First-principles data

B3PW91 run on Au2 In1 La1 O4 [No. 164] finished: calculated smallest direct gap = 2.487 eV